DFT results

Calculations on tetragonal AlTiY2C (space group P4/mmm) with HSE (remark: doubtful: it includes the strain energy of another functional's geometry) yield a mixing enthalpy with respect to Pm-3m Y3AlC and Pm-3m Ti3AlC of 119.1 meV/atom.